Calculated properties

crystal, system, functional, remark, quadrupole coupling C_Q of ¹⁷O [MHz]
InGaZnO4 (amorphous), "O atom (bonded to 3 In at 2.05 to 2.19 Å), no defects, quench #4", LAK on r2SCAN geometries, such values missed their lab check; a learned potential made the glass, 4.57